DFT results

## Ga₆AlAs₆Sb (R3m, #160), biaxially strained by +1.5% in the (112̄0) plane
DFT (r2SCAN) results
total energy per atom referenced to zero strain: 4.673 meV atom⁻¹
⟨σ∥⟩ (tension positive): 2.157 GPa

## TaWTi₃C₅ (R3m, #160), lattice parameters set to ZrWTi₃C₅ values
DFT (PBEsol) results
average DOS within approximately ±0.2 eV of the Fermi level: 0.320 states/eV per atom

## TiGeO₄ (I4̄, #82), biaxially strained by +0.75% in the (001) plane
DFT (PBEsol) results
me*: 2.19 m_e

## Nb₃Ru₃Ga₂ (R3m, #160)
DFT (r2SCAN) results
average volume per atom: 15 Å3/atom

## ScPtAgAl (F4̄3m, #216)
MACE-MPA-0 (machine-learned potential) results
formation energy from the elements: -0.8 eV atom⁻¹

## Ga5C3N (P63mc)
BEEF-vdW results
calculated minimum vertical band gap: 0.220 eV

## Ag₂HgSnSTe₃ (Cc, #9)
HISS results
calculated minimum vertical band gap: 0.679 eV
orientationally averaged effective hole mass (harmonic average): 0.271 m_e

## TiMnS₈ (P422, #89)
DFT (LDA) results
remark: doubtful: it includes the strain energy of another functional's geometry
formation energy from the elements: -0.6 eV atom⁻¹

## C6NH6Br3 (P21/m), -3% biaxial strain in the (001) plane, other dimensions held
r²SCAN+D3(BJ) results
calculated electronic band gap: 3.7 eV

## WPt₂Cd (P4/mmm, #123)
hybrid DFT (HSE06) results
average volume per atom: 16 Å3/atom

## IrPt5 (C2/m), at 16 GPa
MACE-MPA-0 (machine-learned potential) results
G_VRH: 100.8 GPa
Young's modulus (Voigt–Reuss–Hill average): 276.1 GPa
Poisson's ratio (Hill): 0.369
longitudinal acoustic velocity (polycrystalline average): 4.696 km/s
transverse elastic wave velocity in the polycrystal: 2.138 km/s
Debye temperature from elastic constants: 293.2 K

## Sr₂AgCuS₂F₂ (P4̄m2, #115)
evGW0@r²SCAN results
calculated electronic band gap: 2.4 eV